{"compound": "TlHF₂", "space_group": "P4/mmm", "method": "GGA-PBEsol", "density of states within about 0.2 eV of the Fermi energy [states/eV per atom]": 0.093}
{"compound": "Ge₂PtS₃Se₃", "system": "two-dimensional structure, on the lattice of Sn2PtS3Se3", "method": "GGA-PBE", "remark": "doubtful", "E_vac − E_CBM [eV]": 5.13}
{"compound": "Pd₃Ir", "space_group": "C2/c", "method": "LDA", "V/N [Å3/atom]": 14.0}
{"compound": "Nb3ReS8", "space_group": "P-6m2", "system": "at 1.5 GPa", "method": "PBE+D3(BJ)", "lattice parameter a [Å]": 3.262, "c-axis lattice parameter [Å]": 23.11, "ρ [g/cm³]": 5.625, "mean nearest-neighbor separation [Å]": 2.436, "mean distance d_avg of the 6 nearest atoms from the Nb site [Å]": 2.452}
{"compound": "La₂Al₃In", "space_group": "Pmm2", "system": "-2% biaxial strain in the (001) plane", "method": "PET-OMAD-S (machine-learned potential)", "V/N [Å3/atom]": 23.6}
{"compound": "WSSe", "space_group": "P3̄m1", "system": "+1.5% uniaxial strain along [11-20], other dimensions held", "method": "PBE+D3(BJ)", "mean nearest-neighbor separation [Å]": 2.451, "shortest S–X distance (X in the first shell) [Å]": 2.412, "maximum first-shell bond length around sulfur [Å]": 2.422}
{"compound": "Ni₄Cu₃In₇", "space_group": "P3m1", "method": "GGA-PBEsol", "remark": "doubtful", "lattice parameter a [Å]": 3.490, "c-axis lattice parameter [Å]": 25.21, "ρ [g/cm³]": 7.678, "mean nearest-neighbor separation [Å]": 2.647, "shortest In–X distance (X in the first shell) [Å]": 2.566, "maximum first-shell bond length around indium [Å]": 3.490}
{"compound": "M'-LuTaO₄", "space_group": "P2/c", "method": "r²SCAN", "calculated energy gap [eV]": 4.52}
{"compound": "WMo₂", "space_group": "Fmmm", "system": "-2% uniaxial strain along [001]", "method": "PET-OMat-S (machine-learned potential)", "ΔE vs. the undeformed cell [meV per atom]": 6.181, "uniaxial tensile stress (negative in compression) [GPa]": -6.250}
{"compound": "In₂WO₆", "space_group": "P4₂/mnm", "system": "+2% biaxial strain in the (001) plane", "method": "PET-MAD-S 1.6 (machine-learned potential)", "ΔE vs. the undeformed cell [meV per atom]": 9.338, "average in-plane stress (tensile positive) [GPa]": 5.921}
{"compound": "L21 MnNi₂Sn", "method": "revPBE", "net spin moment [Bohr magnetons per atom]": 0.99, "measured": "saturation moment per atom 1.02 μB"}
{"compound": "HfSiTe", "space_group": "P4/nmm", "system": "+1.5% uniaxial strain along [110]", "method": "PBE+D3(BJ)", "density of states within about 0.2 eV of the Fermi energy [states/eV per atom]": 0.154, "ΔE vs. the undeformed cell [meV per atom]": 2.591, "uniaxial tensile stress (negative in compression) [GPa]": 2.561}